| crystal | space group | functional | calculated smallest direct gap [eV] | ρ_calc [g/cc] | decomposition energy ΔEd (compound minus competing phases) [meV/atom] |
|---|---|---|---|---|---|
| Mg6SeS5 | No. 12 | DFT-HSE06 | 3.63 | 2.96 | 10 |
| Ca2InO(OH)3 | No. 160 | HSEsol | 2.01 | 3.37 | 78 |